With PBEsol, we obtain for a neutral V vacancy in Ti5VAu2 (P-4m2) (32-atom cell) a N(E) within ~0.4 eV of E$_F$ of 1.104 states/eV per atom.

Calculations on a two-dimensional crystal of AuHS (Aem2) (2 layers) with vdW-DF3-opt2 yield a conduction band minimum below the vacuum level of 3.21 eV.